{"formula": "Ga3Al3AsSb5", "sg": "P3m1", "case": "neutral Ga-on-Sb antisite (site 1 of 5), 36-atom cell", "xc": "r2SCAN meta-GGA", "remark": "doubtful: the moment doesn't fit the electron count, so bands are partly filled on this k-mesh", "net spin moment of the cell [μB]": 0.875, "largest spin moment on one atom [μB]": 0.100}
{"formula": "LiMnSb", "sg": "P4/nmm, No. 129", "case": "substitutional S on the Sb site, 1 out of 8", "xc": "DFT (PBEsol)", "remark": "doubtful", "net spin moment of the cell [μB]": 0.001, "largest spin moment on one atom [μB]": 3.720}
{"formula": "Tl2ZrBr6", "sg": "C2/m, No. 12", "case": "substitutional Pb on the Tl site, 1 out of 8", "xc": "ωB97X", "net spin moment of the cell [μB]": 1, "largest spin moment on one atom [μB]": 0.713}
{"formula": "CuI2O6", "sg": "P21/m, No. 11", "case": "neutral Cu vacancy, periodic cell with 36 atoms", "xc": "rVV10", "net spin moment of the cell [μB]": 1, "largest spin moment on one atom [μB]": 0.669}
{"formula": "AlSeAt", "sg": "C2/m", "case": "neutral At vacancy, 36-atom cell", "xc": "rVV10", "net spin moment of the cell [μB]": 1, "largest spin moment on one atom [μB]": 0.297}
{"formula": "1T-SnSe2", "sg": "P-3m1, No. 164", "case": "substitutional vanadium on the Sn site, x_V = 11.1%", "xc": "GAM", "net spin moment of the cell [μB]": 1.075, "largest spin moment on one atom [μB]": 1.679}
{"formula": "Cr2Pd9Zn", "sg": "P4/mmm, No. 123", "case": "substitutional Fe on the Cr site, 1 out of 8", "xc": "DFT (PBEsol)", "remark": "not the ground state; doubtful", "net spin moment of the cell [μB]": 21.41}
{"formula": "orthorhombic SiS2", "case": "substitutional Sb on the Si site, 1 out of 12", "xc": "r2SCAN meta-GGA", "net spin moment of the cell [μB]": 1, "largest spin moment on one atom [μB]": 0.211}
{"formula": "BaNiO3", "sg": "P63mc", "case": "Ir substituting for Ni, 1 in 6", "xc": "GAM", "net spin moment of the cell [μB]": 1, "largest spin moment on one atom [μB]": 0.677}
{"formula": "SrSc2O4", "sg": "Cmcm", "case": "Pb substituting for Sc, 1 in 12", "xc": "r2SCAN meta-GGA", "net spin moment of the cell [μB]": 1, "largest spin moment on one atom [μB]": 0.188}
{"formula": "Zr2TiSiO8", "sg": "Cmm2", "case": "Nb substituting for Zr (site 1 of 2), 1 in 8", "xc": "DFT (PBEsol)", "net spin moment of the cell [μB]": 1, "largest spin moment on one atom [μB]": 0.367}
{"formula": "perovskite RbCaH3", "case": "substitutional Y on the Ca site, x_Y = 7.14%", "xc": "HSE06 hybrid DFT", "remark": "doubtful", "net spin moment of the cell [μB]": 1}
{"formula": "wolframite-type NiMoO4", "case": "substitutional Ga on the Ni site, 1 out of 4", "xc": "PBEsol+U", "remark": "not the ground state", "net spin moment of the cell [μB]": 7, "largest spin moment on one atom [μB]": 1.795}
{"formula": "Lu2Si2O7", "sg": "C2/m", "case": "In substituting for Si, 1 in 8", "xc": "r2SCAN meta-GGA", "net spin moment of the cell [μB]": 1, "largest spin moment on one atom [μB]": 0.635}
{"formula": "TaIrZn2", "sg": "F-43m, No. 216", "case": "substitutional Al on the Zn site (next to 4 Ir and 4 Zn), 1 out of 16", "xc": "r2SCAN meta-GGA", "remark": "doubtful: the moment doesn't fit the electron count, so bands are partly filled on this k-mesh", "net spin moment of the cell [μB]": 0.778, "largest spin moment on one atom [μB]": 0.074}
{"formula": "Rb2MgMnF6", "sg": "Fm-3m, No. 225", "case": "substitutional Au on the Mg site, 1 out of 4", "xc": "vdW-DF", "net spin moment of the cell [μB]": 19, "largest spin moment on one atom [μB]": 4.629}